Calculated properties

W₆C₅ in C2/m was studied in SCAN, where its computed bandgap energy equals 0.00 eV. Within DFT (PBE), Co2Ni3CuAl6 in Cm (-3% uniaxial strain along [001]) is found to have a V/N of 12.0 Å³ per atom. Within vdW-DF-cx, magnesium germanium nitride in R3m (biaxial ε_∥ = +1.5%, (0001) plane) is found to have a V/N of 12.7 Å³ per atom. LiC in Immm (-1.5% uniaxial strain along [001]) was studied in PBE+D3(BJ), where its computed E_g (direct) equals 3.467 eV. Within MACE-MPA-0 (machine-learned potential), Mg6CdZnO8 in C2/m is found to have a ΔE_f of -2.42 eV atom⁻¹. Al₃V₂Hf₃ in P6₃/mcm was studied in DFT (PBEsol), where its V/N equals 17.0 Å³ per atom. Within DFT-LDA, PbHfCSn in R3m is found to have a density of electronic states g(E) within roughly 0.2 eV on either side of the Fermi level of 0.275 states/eV per atom. CdSiCS in P3m1 (-1.5% uniaxial strain along [0001]) was studied in GW (G0W0 from PBEsol), where its computed E_g (direct) equals 2.113 eV.